Simulation summary

* polar orthorhombic (Pca21) ZrO2 with Sr on 3.12% of the cation sites and compensating vacancies on 1.56% of the O sites, (001) film at -3% biaxial strain, one quasi-random Zr31SrO63 cell: r²SCAN+rVV10 effective coordination number of Sr 6.2, mean bond length of Sr 2.424 Å, effective coordination number of Zr 6.7, mean bond length of Zr 2.120 Å, effective coordination number of O 3.4, mean bond length of O 2.120 Å